Within r²SCAN+rVV10, La2OTe2 (Ibam) (temperature: 300 K) is found to have a median mean free path of heat-carrying phonons of 21 nm, a median group speed of heat-conducting phonon modes of 1.9 km/s and a median relaxation time of heat-carrying phonons of 9.4 ps.

Within r²SCAN+U, BaMgCoF6 (C2/c) is found to have a nearest-neighbour bond length d(Mg–F) of 1.99 Å, a nearest-neighbour bond length d(Co–F) of 2.04 Å and a nearest-neighbour bond length d(Ba–F) of 2.61 Å.